DFT results

## Zr3NiSi4 (Pm)
DFT-PBEsol results
crystallographic density D_x: 5.681 g/cm^3
mean nearest-neighbour distance: 2.489 Å
lattice constant a: 5.125 Å
b lattice parameter: 3.792 Å
c-axis length: 6.798 Å
conventional unit-cell parameter β: 100.3 °

## WPdSi (Pnma), +2% (001) biaxial strain
DFT-PBE results
longest W bond length in the first coordination shell: 3.241 Å
strain perpendicular to the (001) plane: -1.930 %

## lead monoxide (PbO), two-dimensional structure, constrained to the SnO lattice
DFT-PBEsol results
ionisation energy: 5.02 eV

## TaNbFe4Ga2 (R-3m)
MACE-MPA-0 (machine-learned potential) results
remark: without LO-TO splitting
highest Γ-point phonon frequency: 249 1/cm